Simulation summary

[PET-OMat-S (machine-learned potential)] Li2AlGaI8 (C2, monoclinic): cell volume per atom = 45 A^3/atom